HSE06 gives AgAu4Cs2Rb3 in R-3m a calculated VBM–CBM gap of 0.0 eV. HSEsol predicts that K2PdAs2 in Cmcm has a calculated VBM–CBM gap of 1.6 eV. r2SCAN+rVV10 predicts that Ga2S2Se in R3m has a calculated VBM–CBM gap of 1.4 eV. r²SCAN predicts that Cs5Cu4O9 in Imm2 has a calculated VBM–CBM gap of 1.2 eV. HSEsol predicts that olivine-type Mg2S4Sn has a calculated VBM–CBM gap of 3.3 eV. Experimentally, it has a band gap of 2.05 eV (orthorhombic, approximate). GGA-PBEsol predicts that Tl4AgInTe4 in I222 has a calculated VBM–CBM gap of 0.2 eV. HSE06 predicts that K4O(O2) in C2/m has a calculated VBM–CBM gap of 3.4 eV. r2SCAN+rVV10 predicts that Cl6Na2W in P2_1/c has a calculated VBM–CBM gap of 0.5 eV. evGW0 predicts that IIrTe in P3m1 has a calculated VBM–CBM gap of 1.4 eV. HSE06 gives CdMg2P2 in P-3m1 a calculated VBM–CBM gap of 1.3 eV. HSE06 gives Au3Cs5Sn2 in P-4 a calculated VBM–CBM gap of 0.9 eV. PBE+U predicts that Cr2NiO4 in I4_1/amd has a calculated VBM–CBM gap of 2.0 eV. When Cr2NiO4 (spinel, Fd-3m) is measured, the optical gap is 1.8 eV (ceramic, 298 K, UV-Vis absorption). HSE06 gives AgCuF6 in R-3 a calculated VBM–CBM gap of 2.5 eV. HSEsol gives Br3CsIn in Fm-3m a calculated VBM–CBM gap of 1.1 eV. HSE06 predicts that AlCuP4Si2 in I-42m has a calculated VBM–CBM gap of 1.2 eV. r2SCAN+D4 predicts that Br3Lu3S2Te in P2_1/m has a calculated VBM–CBM gap of 1.8 eV. DD-r2SCANH predicts that B2F2Li2O3 in P2_1 has a calculated VBM–CBM gap of 11.2 eV. HSE06 predicts that Ba9Dy4Ga2O18 in P-3 (remark: 4f levels left out) has a calculated VBM–CBM gap of 5.0 eV. HSE06 gives RbS5SbY2 in P2_1/c a calculated VBM–CBM gap of 2.4 eV. r2SCAN+rVV10 gives C2F5Si in P-1 a calculated VBM–CBM gap of 0.7 eV. r2SCAN+rVV10 gives Cl6Ge2KRb in R3 a calculated VBM–CBM gap of 3.5 eV. r²SCAN predicts that BeHf3Ir3Si2 in P-62m has a calculated VBM–CBM gap of 0.0 eV. an optimally tuned hybrid predicts that cristobalite-like BO4P has a calculated VBM–CBM gap of 11.8 eV. HSE06 predicts that BeO in Cmc2_1 has a calculated VBM–CBM gap of 9.0 eV. In the lab, BeO (P63mc) shows a band gap of 10.4 eV.